## amorphous HfO₂ surface bearing 6.7 OH groups per nm², reaction C6H12BO3* + H* → C6H13BO3 at a full inhibitor layer of pinacolborane (bound by HBpin + H* → BC6H12O2* + H2; 3.3 per nm²), 1.19 nm² cell
rev-vdW-DF2//r2SCAN+rVV10 results
remark: r2SCAN+rVV10 missed its lab check on layers' densities and losses; one patch of a glass that a learned potential made
activation barrier: 1.11 eV
reaction energy (to the adsorbed products): 0.75 eV
reaction energy (to the separated products): 1.97 eV
desorption energy of the gaseous product: 1.23 eV

## bare Ge(100), with buckled dimers (p(2×2)), etch step XeF2(g) → 2 F (each on 1 Ge) + Xe (near the surface, with no covalent bond to it) (XeF2 breaking its Xe-F bond), 1.28 nm² cell
r2SCAN+rVV10 results
remark: not checked against measurements; no saddle was found
activation barrier (from the start of the path): 0.00 eV

## β-Si₃N₄(0001) with surface group densities of 6.0 nm⁻² for OH and 6.0 nm⁻² for NH, etch step (*N)2(*NH)Si(OH) + HF(g) + HF(g) → (*N)2SiF(OH)···*NH2 + HF(g) (HF adding across the Si-N back bond (to *NH), with a second HF as the proton's relay), 1.50 nm² cell
HSE06-D3(BJ)//r2SCAN+rVV10 with a CCSD(T) cluster correction results
remark: r2SCAN+rVV10 missed its lab check on barriers; a higher saddle may lie on the way; the surface is metastable, as it has a lower form
activation barrier (from the adsorbed state): 1.04 eV
transition-state energy (relative to the separated reactants): 0.04 eV
reverse barrier (from an intermediate): 0.67 eV
overall barrier (largest rise from any state to a later one, desorption included): 1.52 eV

## methyl-functionalized amorphous SiO₂ (model of SiOCH) with 2.8 Si-CH₃/nm² and 1.4 OH/nm², reaction C2H3O2* + NH3 → AcOH + NH2* at a full inhibitor layer of acetic acid (bound by AcOH + OH* → C2H3O2* + H2O; 0.7 per nm²), 1.45 nm² cell
HSE06-D3(BJ)//r2SCAN+rVV10 results
remark: r2SCAN+rVV10 missed its lab check on layers' densities and losses; one patch of a glass that a learned potential made; the slab may have a lower form
activation barrier (from the adsorbed state): 0.68 eV
transition-state energy (relative to the separated reactants): 0.33 eV
reaction energy (from the separated reactants to the adsorbed products): -0.15 eV
reaction energy (from the separated reactants to the separated products): 0.38 eV
desorption energy of the gaseous product: 0.53 eV

## hydrogen-passivated silicon (001) 2×1 surface at +1.5% strain parallel to the surface, reaction Ge2H6(g) + H* → GeH3* + GeH4(g) (exchange with a surface group; the molecule's Ge atom gives one of its own H atoms to the leaving group, and takes the surface's) at a surface Si atom, 2.44 nm² cell
RPBE//r2SCAN+rVV10 results
remark: not checked against measurements
activation barrier (from the adsorbed state): 1.23 eV
transition-state energy (relative to the separated reactants): 1.59 eV
reverse barrier (from the adsorbed products): 1.39 eV
overall barrier (largest rise from any state to a later one, desorption included): 1.59 eV

## bare Cu(111), reaction MoCl5 → MoCl4* + Cl* (dissociative adsorption), 0.88 nm² cell
rev-vdW-DF2//r2SCAN+rVV10 results
remark: r2SCAN+rVV10 missed its lab check on barriers
activation barrier (from the adsorbed state): 0.23 eV
transition-state energy (relative to the separated reactants): -2.39 eV
reverse barrier: 0.42 eV

## clean silicon (001) surface with a 2×1 reconstruction, reaction SnH4(g) → SnH3* + H* (dissociative adsorption) at neighbouring atoms of two dimers in one row (bare Ge and bare Ge), 2.36 nm² cell
r2SCAN+rVV10 results
remark: this method missed its lab check on barriers; a barrierless path may exist; a state with two lone dangling bonds may have a lower, spin-polarized form
activation barrier (from the adsorbed state): 0.18 eV
transition-state energy (relative to the separated reactants): -0.40 eV
reverse barrier: 1.50 eV

## amorphous Ta₂O₅ surface bearing 4.7 OH groups per nm², reaction SiMe2(NMe2)2 → SiMe2(NMe2)* + NMe2* (SiMe2(NMe2)2 = bis(dimethylamino)dimethylsilane), 1.27 nm² cell
rev-vdW-DF2//r2SCAN+rVV10 results
remark: r2SCAN+rVV10 missed its lab check on barriers; one patch of a glass that a learned potential made; the slab has a lower form
activation barrier (from the adsorbed state): 0.96 eV
transition-state energy (relative to the separated reactants): -0.28 eV

## hydroxylated m-ZrO₂(1̄11) surface (4.5 bridging OH/nm²), reaction O-H* + Hf(NEtMe)4 → O-Hf(NEtMe)3* + HNEtMe (Hf(NEtMe)4 = tetrakis(ethylmethylamido)hafnium), 1.33 nm² cell
r2SCAN+rVV10 results
remark: this method missed its lab check on barriers; includes a rearrangement of the surface
activation barrier (from the adsorbed state): 0.30 eV

## amorphous AlOF model, ligand transfer F* + AlCl(CH3)2 → Cl* + AlF(CH3)2, which hands Cl to a top Al atom (originally bonded to 4 F and 2 O), 1.39 nm² cell
RPBE//r2SCAN+rVV10 results
remark: r2SCAN+rVV10 missed its lab check on barriers; a higher saddle may lie on the way; a lower path may exist; one site of one small amorphous model; the barrier may be largely the molecule's release from another site; the starting site has a lower form
activation barrier (from the adsorbed state): 1.99 eV
transition-state energy (relative to the separated reactants): 1.58 eV
reverse barrier (from the adsorbed products): 1.88 eV
overall barrier (largest rise from any state to a later one, desorption included): 1.99 eV

## Cu2O(100) with 5.6 bridging OH per nm² (a model of copper's native oxide), reaction O-H* + Ru(EtCp)(NC4H4) → O-Ru(NC4H4)* + EtCpH (Ru(EtCp)(NC4H4) = (ethylcyclopentadienyl)(pyrrolyl)ruthenium), 1.43 nm² cell
rev-vdW-DF2//r2SCAN+rVV10 results
remark: r2SCAN+rVV10 missed its lab check on barriers; a lower path may exist
activation barrier (from the adsorbed state): 2.08 eV
transition-state energy (relative to the separated reactants): 1.11 eV

## OH-terminated α-Al₂O₃(0001) with a bridging-OH coverage of 15.3 per nm², reaction O-MoF5* + H2O → O-MoF4(OH)* + HF (co-reactant's ligand exchange; following O-H* + MoF6 → O-MoF5* + HF; the grafted Mo is bonded to one O of the surface), 1.37 nm² cell
RPBE//r2SCAN+rVV10 results
remark: r2SCAN+rVV10 missed its lab check on barriers; the saddle may be that of another motion
activation barrier (from the adsorbed state): 1.21 eV
transition-state energy (relative to the separated reactants): 0.92 eV
reverse barrier (from the adsorbed products): 0.97 eV

## hydrogenated amorphous silicon carbonitride (SiCN:H) with 21% H (modelled as Si46N32C26H28), reaction Si-C + H2O → Si-OH + H-C of one molecule with one Si-C bond, at one 1.9 Å bond picked as typical, with the attacked Si bonded to 2 N and 2 C, and the leaving C to 2 H and 2 Si at angles of 107°, 110° and 112° to the bond
r2SCAN on r2SCAN+rVV10 geometries results
remark: barely checked against measurements; the glass is a bond-switching model; other bonds change too; this glass's gap and easiest reactions may be those of defects; probably about 0.2 eV too low, to judge by coupled cluster on molecules; includes the molecule's move from another atom, where it may react more easily
activation barrier (from the molecule's lowest state beside the bond): 1.46 eV

## otherwise H-covered Si(001)-2×1, with one Sb atom in the nearest like top site that isn't bonded to the site, reaction Cl* + H* → HCl(g) (recombinative desorption) at neighbouring atoms of two dimers in one row (Si-Cl and Si-H), no H on Sb, 2.36 nm² cell
rev-vdW-DF2//r2SCAN+rVV10 results
remark: r2SCAN+rVV10 missed its lab check on barriers
activation barrier: 2.76 eV
reverse barrier (from the adsorbed products): -0.17 eV
overall barrier (largest rise from any state to a later one, desorption included): 3.10 eV

## clean Mo(110), reaction C4H10N* → C4H8 + NH2* at a full inhibitor layer of butylamine (bound by BuNH2 → C4H10N* + ½ H2; 5.9 per nm²), 1.54 nm² cell
r2SCAN+rVV10 results
remark: this method missed its lab check on layers' densities and losses; a lower path may exist
activation barrier: 1.61 eV

## clean germanium (001) surface with a 2×1 reconstruction, reaction GeH4(g) → GeH3* + H* (dissociative adsorption; GeH3 goes to the Sn atom and H to the Ge atom) at neighbouring atoms of two dimers in one row (bare Ge and bare Sn), 2.56 nm² cell
rev-vdW-DF2//r2SCAN+rVV10 results
remark: r2SCAN+rVV10 missed its lab check on barriers
activation barrier (from the adsorbed state): 0.69 eV
transition-state energy (relative to the separated reactants): 0.39 eV
reverse barrier: 1.21 eV
overall barrier (largest rise from any state to a later one): 0.69 eV